formula; case; method; remark; reaction energy (from the separated reactants to the adsorbed products) [eV]
bare Mo(110); "reaction HfCl4 → HfCl3* + Cl* at a full inhibitor layer of ethanol (bound by EtOH → C2H5O* + ½ H2; 5.9 per nm²), 1.54 nm² cell"; r2SCAN+rVV10; "not checked against measurements; includes a rearrangement of the surface; the inhibitors move aside, over an unknown barrier"; -1.61